Calculated properties

We ran optB88-vdW on a neutral Cu vacancy (site 1 of 2) in Cu2GaAlS4 (I-4) (under +2.25% of biaxial strain in the (001) plane, 32-atom cell) (remark: doubtful: the moment doesn't fit the electron count, so bands are partly filled on this k-mesh) and found that its net spin magnetic moment per cell is 0.757 μB and its maximum local spin moment is 0.064 μB.
When Y3TlZnAs4 (P-43m) is calculated with DFT (PBE), the mean atomic volume is 32.7 Å3/atom.